## LaPd2SbP (space group P4/nmm, no. 129)
MS-B86bl results
remark: doubtful: it includes the strain energy of another functional's geometry
E_form: -1.02 eV atom⁻¹

## Ti2RhC (space group R-3m, no. 166), (11-20) surface, 5.9 Å film
r²SCAN results
computed bandgap energy: 0.00 eV